Calculated properties

bare TiN(100) slab, reaction CCTBA → Co2(CO)6* + C6H10* (CCTBA = dicobalt hexacarbonyl tert-butylacetylene) at a full inhibitor layer of aniline (bound by aniline → C6H6N* + ½ H2; 4.5 per nm²), 1.78 nm² cell, gas at 10 Pa; transition-state theory on r2SCAN+rVV10 (remark: not checked against measurements; a surface atom is drawn up, over an unknown barrier; from a constrained structure, not a true saddle; its electronic state is in doubt; the final products' energy is unknown; the inhibitors move aside, over an unknown barrier; with estimated vibrations); log10 of the net rate per site in s⁻¹, ignoring competing reactions (150 °C) -62.3; log10 of the net rate per site in s⁻¹, ignoring competing reactions (250 °C) -50.8; log10 of the net rate per site in s⁻¹, ignoring competing reactions (350 °C) -43.0
amorphous HfO$_{2}$ with 6.7 OH/nm², reaction [C4H9S]* + HfCpCl3 → Cl* + [C4H9S]Hf(C5H5)Cl2 (HfCpCl3 = trichloro(cyclopentadienyl)hafnium) at a full inhibitor layer of butanethiol (bound by BuSH + OH* → C4H9S* + H2O; 3.3 per nm²), less one molecule per cell,, 1.19 nm² cell, gas at 10 Pa; transition-state theory on r2SCAN+rVV10 (remark: not checked against measurements; an unconfirmed saddle; one patch of a glass that a learned potential made; with estimated vibrations); log10 of the net rate per site in s⁻¹, ignoring competing reactions (150 °C) -5.5; log10 of the net rate per site in s⁻¹, ignoring competing reactions (250 °C) -1.2; log10 of the net rate per site in s⁻¹, ignoring competing reactions (350 °C) -0.7
bare cobalt(0001), MoCl5 adsorbed on a full inhibitor layer of ethanol (bound by EtOH → C2H5O* + ½ H2; 5.4 per nm²), less one molecule per cell,, 1.47 nm² cell; transition-state theory on rev-vdW-DF2//r2SCAN+rVV10 (remark: not checked against measurements; the reference layer relaxed to a lower form; with estimated vibrations); Arrhenius activation energy of molecular desorption (400 °C) 2.83 eV; log10 of the rate constant of molecular desorption in s⁻¹ (250 °C) -9.4; log10 of the rate constant of molecular desorption in s⁻¹ (400 °C) -3.3; log10 of the rate constant of molecular desorption in s⁻¹ (550 °C) 0.6
bare Ir(111), reaction Hf(NMe2)4 → C8H23HfN4* + H* (by C-H scission; Hf(NMe2)4 = tetrakis(dimethylamido)hafnium) at a full inhibitor layer of (dimethylamino)trimethylsilane (bound by SiMe3(NMe2) → SiC5H14N* + ½ H2; 1.9 per nm²), 1.59 nm² cell; r2SCAN+rVV10; reacting C-H distance at the transition state 1.64 Å; reacting H-Ir distance at the transition state 1.60 Å; reacting C-Ir distance at the transition state 2.41 Å
bare ruthenium(10$\bar{1}$0), reaction MoCl5 → MoCl4* + Cl* at a full inhibitor layer of aniline (bound by aniline → C6H6N* + ½ H2; 3.3 per nm²), 0.92 nm² cell, gas at 10 Pa; transition-state theory on optB88-vdW//r2SCAN+rVV10 (remark: not checked against measurements; each molecule is taken to wait as the bound ion; its electronic state is in doubt; r2SCAN+rVV10's magnetism here may be an artefact; the adsorbed precursor is ionized, so this holds only at about one per cell; the inhibitors move aside, over an unknown barrier; with estimated vibrations); log10 of the rate constant of the reaction from the adsorbed state in s⁻¹ (400 °C) 3.5
amorphous MoO3 with 4.1 OH per nm² (a model of molybdenum's native oxide), carrying the product of MoOCl4 → MoOCl3* + Cl*, reaction MoOCl3* + H2 → MoHOCl2* + HCl, 1.46 nm² cell, gas at 10 Pa; transition-state theory on rev-vdW-DF2//r2SCAN+rVV10 (remark: not checked against measurements; a higher saddle may lie on the way; a lower path may exist; one patch of a glass that a learned potential made; the precursor's own reaction is doubtful); Arrhenius activation energy of the reaction from the adsorbed state (250 °C) 1.34 eV; log10 of the rate constant of the reaction from the adsorbed state in s⁻¹ (250 °C) -4.2; log10 of the reverse rate constant in s⁻¹ (250 °C) 9.7; log10 of the reaction probability per collision (250 °C) -16.1
(2×1)-O/Mo(110) with 1/2 ML of O at 3-fold sites, bis(cyclopentadienyl)ruthenium adsorbed, 1.12 nm² cell; transition-state theory on rev-vdW-DF2//r2SCAN+rVV10 (remark: not checked against measurements); Arrhenius activation energy of molecular desorption (250 °C) 0.56 eV; log10 of the rate constant of molecular desorption in s⁻¹ (150 °C) 9.5; log10 of the rate constant of molecular desorption in s⁻¹ (250 °C) 10.8; log10 of the rate constant of molecular desorption in s⁻¹ (350 °C) 11.7; log10 of the rate constant of molecular desorption in s⁻¹ (450 °C) 12.3
bare Cu(111), reaction [C4H9O3P]H* + HfI4 → [C4H9O3P]HfI3* + HI at a full inhibitor layer of butylphosphonic acid (bound by BuPO3H2 → PC4H10O3* + ½ H2; 5.4 per nm²), 1.48 nm² cell, gas at 10 Pa; transition-state theory on rev-vdW-DF2//r2SCAN+rVV10 (remark: not checked against measurements; from a constrained structure, not a true saddle; with estimated vibrations); log10 of the rate constant of the reaction from the adsorbed state in s⁻¹ (250 °C) -24.4
amorphous Al$_{2}$O$_{3}$ with 7.2 OH/nm², reaction O-[C3H9Si]* + WOCl4 → O-WOCl3* + [C3H9Si]Cl at a full inhibitor layer of (dimethylamino)trimethylsilane (bound by SiMe3(NMe2) + H* → SiC3H9* + C2H7N; 2.7 per nm²), less one molecule per cell,, 1.11 nm² cell, gas at 10 Pa; transition-state theory on r2SCAN+rVV10 (remark: not checked against measurements; one patch of a glass that a learned potential made; the slab has a lower form; with estimated vibrations); log10 of the net rate per site in s⁻¹, ignoring competing reactions (250 °C) -1.7; log10 of the net rate per site in s⁻¹, ignoring competing reactions (400 °C) -1.4; log10 of the net rate per site in s⁻¹, ignoring competing reactions (550 °C) -1.2
OH-terminated wz-CoO(0001), 5.7 bridge-bonded OH per nm², a model for cobalt's native oxide, reaction Ru(PhEt)(Et-chd) → Ru(PhEt)* + Et-chd (Ru(PhEt)(Et-chd) = (1-ethyl-1,4-cyclohexadiene)(ethylbenzene)ruthenium), 1.40 nm² cell, gas at 10 Pa; transition-state theory on r2SCAN+rVV10 (remark: this method missed its lab check on sticking probabilities; a lower path may exist; crowded by its periodic images); log10 of the net rate per site in s⁻¹, ignoring competing reactions (150 °C) -4.9; log10 of the net rate per site in s⁻¹, ignoring competing reactions (250 °C) -4.1; log10 of the net rate per site in s⁻¹, ignoring competing reactions (350 °C) -3.6; log10 of the net rate per site in s⁻¹, ignoring competing reactions (450 °C) -3.2
bare tungsten(110), HfCl4 adsorbed on a full inhibitor layer of (tert-butyl)(dimethylamino)dimethylsilane (bound by SiMe2(tBu)(NMe2) → SiC8H20N* + ½ H2; 2.0 per nm²), 1.48 nm² cell, gas at 10 Pa; transition-state theory on rev-vdW-DF2//r2SCAN+rVV10 (remark: not checked against measurements; it binds more strongly between the inhibitors; rates may be too high at low temperature; with estimated vibrations); log10 of the equilibrium fractional coverage by the intact molecule, ignoring reactions (250 °C) -9.2
hydroxylated (0001) surface of hexagonal La$_{2}$O$_{3}$ with 10.0 OH groups per nm², reaction [C6H5N]H* + Hf(NMe2)4 → [C6H5N]Hf(NMe2)3* + HNMe2 (Hf(NMe2)4 = tetrakis(dimethylamido)hafnium) at a full inhibitor layer of aniline (bound by aniline + OH* → C6H6N* + H2O; 3.3 per nm²), less one molecule per cell,, 1.20 nm² cell; HSE06-D3(BJ)//r2SCAN+rVV10 (remark: not checked against measurements; the slab has a lower form; the surface has many forms, and lower ones may exist); transition-state energy (relative to the separated reactants) 0.32 eV; activation barrier (from the adsorbed state) 1.35 eV; reaction energy (from the separated reactants to the adsorbed products) -0.12 eV; reaction energy (from the separated reactants to the separated products) -0.19 eV
amorphous SiO$_{2}$ with 4.1 OH/nm², reaction O-H* + HfCl4 → O-HfCl3* + HCl at a full inhibitor layer of phenylphosphonic acid (bound by PhPO3H2 + OH* → PC6H6O3* + H2O; 3.4 per nm²), 1.45 nm² cell; ωB97M-V//r2SCAN+rVV10 (remark: not checked against measurements; a surface atom is drawn up, over an unknown barrier; one patch of a glass that a learned potential made; the slab has a lower form); reaction energy (from the separated reactants to the separated products) -0.83 eV
H-terminated Si(110) (one H per top-layer Si atom), reaction Si-H* + Ru(dmbd)(CO)3 → Si-Ru(CO)3(dmbd·H)* (Ru(dmbd)(CO)3 = tricarbonyl(2,3-dimethylbutadiene)ruthenium), 1.25 nm² cell; r2SCAN+rVV10 (remark: not checked against measurements); reaction energy (from the separated reactants to the adsorbed products) 0.40 eV
a-Si$_{3}$N$_{4}$ with 4.3 F/nm² and 4.3 NH/nm², reaction RuCp2 → Ru(C5H5)* + C5H5* (opening one of the surface's Si-N bonds; RuCp2 = bis(cyclopentadienyl)ruthenium), 1.16 nm² cell; rev-vdW-DF2//r2SCAN+rVV10 (remark: r2SCAN+rVV10 missed its lab check on barriers; a higher saddle may lie on the way; crowded by its periodic images; its edge-sharing tetrahedra may be unusually reactive; one patch of a glass that a learned potential made; the saddle covers only part of the step; the slab has a lower form); activation barrier (from the adsorbed state) 2.84 eV; transition-state energy (relative to the separated reactants) 2.26 eV